* WMo2S6, sheet, +4.5% biaxial strain in its plane: GW (G₀W₀@r2SCAN) theoretical smallest valence-to-conduction band gap at the same k-point 1.629 eV
* tetragonal In3Ti2 (P4/m, No. 83): DFT-PBEsol density of states within about 0.2 eV of the Fermi energy 0.649 states/eV per atom, shear modulus (VRH average) 55.06 GPa, E_Hill 139.2 GPa, c11 162.1 GPa, c12 63.50 GPa, c13 71.76 GPa
* orthorhombic InAg7 (Fmmm, No. 69): PET-OMAD-S (machine-learned potential) formation enthalpy -0.03 eV per atom
* tetragonal Ag2Pd5Sb (I4/mmm, No. 139): SCAN+rVV10 density of states within about 0.2 eV of the Fermi energy 0.430 states/eV per atom